Compound, Case, Method, Remark, Result
Rh(CH₂CHCH₂)₃(a) → Rh(CH₂CHCH₂)₂(a) + CH₂CHCH₂(a) on oxygen-precovered rhodium (111) at 5.1 O nm⁻², lateral cell area: 1.57 nm², rev-vdW-DF2, "this method missed its lab check on clean surfaces' barriers; only an estimate, as no saddle converged", activation barrier from the adsorbed reactant 0.52 eV
BHF₂* → BHF* + F* on Mo(111), -, rev-vdW-DF2, this method missed its lab check, activation barrier from the adsorbed reactant 0.27 eV; energy of the transition state relative to the gas-phase reactant -0.91 eV
the reaction Al(Me-amd)* → Al* + Me-amd* on Ru(0001), "Me-amd: N,N'-dimethylacetamidinate", r2SCAN+rVV10//rev-vdW-DF2, the same calculation in rev-vdW-DF2 missed its lab check, activation barrier from the adsorbed reactant 0.77 eV
surface reaction CCCC_ads → CCC_ads + C_ads over Ir(111), -, RPBE//rev-vdW-DF2, -, activation barrier from the adsorbed reactant 1.10 eV
CHCHC* dissociation to C₂H₂* + C* over the Si-terminated C54-TiSi₂(111) slab, -, optB88-vdW//rev-vdW-DF2, the same calculation in rev-vdW-DF2 missed its lab check; the saddle has no imaginary mode on a rigid slab, activation barrier from the adsorbed reactant 1.17 eV